Simulation summary

non-crystalline ZrO2 layer over a non-crystalline Al2O3 underlayer, Zr atom (bonded to 8 O at 2.06 to 2.57 Å; 2.3 Å into the amorphous ZrO2 from the interface) in a stack; HSE (remark: one small model of the interface); ground-state intrinsic atomic orbital charge q_IAO of Zr: 1.65 e
zircon-type hafnium silicate, missing Si atom, charge -3, spin 1/2, about Cs symmetry, nucleus: Hf with 8 O at 2.05 to 2.26 Å, 2.05 Å from the atom with the most spin; r²SCAN on HSE06 geometries (remark: this charge is never the stable one; the isotropic part lacks core polarization); Hf-177 isotropic HFCC: -8.94 MHz; ¹⁷⁷Hf dipolar HFC A_dip (A∥ = A_iso + 2A_dip): 2.46 MHz
H-covered Si(001)-2×1 with rebonded SB steps, reaction AsH3(g) + H* → AsH2* + H2(g) (exchange with a surface group; the two bonds swap partners) at a surface Si atom that is rebonded to a step, 4.73 nm² cell; RPBE//r²SCAN+rVV10 (remark: not checked against measurements); ΔE_ads before reaction (negative if bound): 0.14 eV; reaction energy ΔE, separated reactants → separated products: -0.18 eV; product-complex energy relative to the separated reactants (products adsorbed, not yet desorbed): -0.12 eV; energy required to desorb the gaseous product: -0.07 eV
Si on Te's site in free-standing monolayer 2H-MoTe2; r²SCAN+rVV10; favoured charge state q for EF in the middle of the gap: 0.00 e
substitutional N at the O site in a-InGaZnO with In:Ga:Zn = 1:3:2, O site with d(O–Ga) = 1.84, 2.01 Å and d(O–Zn) = 1.98, 2.16 Å in the defect-free cell, εF at CBM, μ = ½E(N2) and ½E(O2); HSE06 (relaxed in HSE06) (remark: a learned potential made the glass; not checked against measurements, and a related check on crystals missed; one site in one model); ΔEf (charge +1): 5.30 eV; ΔEf (charge 0): 4.60 eV; ΔEf (charge -1): 3.14 eV
H-terminated 4H-SiC(11-20) (apart from the reaction site), band of the rock of SiH3 bonded to C (mixed with the motion of the slab's own bonds; the higher in wavenumber of 2 such; one mode per cell) at the reacting site after the step SiH4(g) → SiH3* + H* (at two bonded surface atoms (bare Si and bare C)), cell area 1.1 nm²; GGA-PBEsol (remark: not checked against measurements; the product may have lower forms; rough, from few k-points); infrared intensity per cell, sum of the two in-plane polarizations: 43 km/mol
an O vacancy near the interface of amorphous Al2O3 on amorphous InGa3Zn2O8, 3.2 Å into the amorphous Al2O3 from interface 1, at a site bonded to 4 Al; HSE (remark: one site in one model); M_tot (spin) for charge state 0: 0.00 μB; shortest Al-Al distance across the vacancy in charge state 0: 2.59 Å
gaseous Htriaz, name: 1,3-diisopropyltriazene; B2GP-PLYP-D3(BJ)//ωB97X-D3(BJ); ionization energy without geometry relaxation: 8.72 eV